Calculated properties

| formula | space group | functional | excess of the minimum direct energy gap over Eg as predicted by the optimally tuned hybrid [eV] |
|---|---|---|---|
| thallium oxychloride | Pmmn, orthorhombic | an optimally tuned hybrid (PBE-based, with a spin-orbit correction) | 0.35 |
| Mg2RuH6 | R-3, rhombohedral | an optimally tuned hybrid (PBE-based, with a spin-orbit correction) | 0.00 |